Calculated properties

Calculations on cleavage along a (10-10) plane doped with B at Ga sites in hexagonal gallium nitride (GaN) [P63mc, hexagonal] (wurtzite-type, 1 B per 4 planar primitive cells (1.51 at./nm²), electrically neutral cell, fracture through the 1.84 Å gap between atomic planes, Ga and N in the outermost layer of each face) with DFT (r2SCAN) (remark: not checked against measurements) yield a segregation energy per B atom from the bulk to the relaxed fracture surface (negative for an embrittler) of -1.81 eV, a relative change in relaxed work of separation with respect to the pure crystal of -11.8 % and a relaxed cleavage energy (sum over both faces) of 3.27 J m-2.